DFT results

Crystal & Case & Theory & Remark & in-plane IR intensity per cell (x + y) [km/mol] \\
\hline
α-cristobalite SiO2(101) with 4.9 single silanols per nm² & band of the bend of OH bonded to Si (mixed with the motion of the slab's own bonds; Si-O stretch of OH bonded to Si; the higher in wavenumber of 2 such; 3 modes per cell) at the reacting site before the step O-H* + HfCl4 → O-HfCl3* + HCl, 1.6 nm² cell & DFT (PBEsol) & not checked against measurements; rough, from few k-points & 220 \\